Calculated properties

pyrochlore lanthanum hafnate; PBEsol (remark: doubtful); mean electron effective mass: 1.91 m_e